First-principles data

[r²SCAN] N impurity at the Σ7 (321)[-111] symmetric tilt grain boundary of face-centered cubic Rh, one impurity atom per 0.81 nm² (remark: not checked against measurements; the host has moments that may be an artifact): segregation energy to the free surface from an interstitial site in bulk rhodium, solute left where cleavage leaves it (negative if bound) = -2.12 eV